First-principles data

## Co2FeAl(102) (P4/mmm)
r²SCAN results
surface energy σ: 2.48 J/m^2

## HgCd3 (P-3m1)
r2SCAN+rVV10 results
mass density: 10.25 g cm⁻³
cohesive energy (E_coh): 1.16 eV atom⁻¹
DOS at E_F: 0.28 per eV per atom

## high-temperature barium metasilicate
r²SCAN results
calculated band gap: 5.36 eV

## Y4As2Se3 (C2/m), neutral selenium monovacancy
r²SCAN results
net moment change per monovacancy (ΔM_vac): 0.00 Bohr magnetons

## D022 TaAl3 (I4/mmm)
r²SCAN results
magnetic moment per atom: 0.00 μ_B/atom

## Li4Ba3Si2N6 (C2/m)
r2SCAN+U ΔSCF, scaled to measurement results
estimated E_abs (Ce³⁺, lowest 4f→5d): 2.12 eV

## BaBe2As2(102) (I4/mmm)
r2SCAN+rVV10 results
surface energy σ: 0.69 J/m^2

## HfPt5Si(113) (P4/mmm)
r²SCAN results
surface energy σ: 1.95 J/m^2